First-principles data

Compound	System	Method	Remark	Molecular layer thickness, taken as the vertical distance from the uncoated surface's top atom to the layer's top atom, H not counted [Å]
bare tetragonal SrTiO3(001), TiO2-ended	ordered monolayer of the phosphonic acid C18H39O3P (R-PO(OH)2 → RPO3H* + H*, R = octadecyl, H* on a surface anion), 4.95 molecules per nm², 3 per cell	rev-vdW-DF2	this kind of calculation missed its lab check	23.0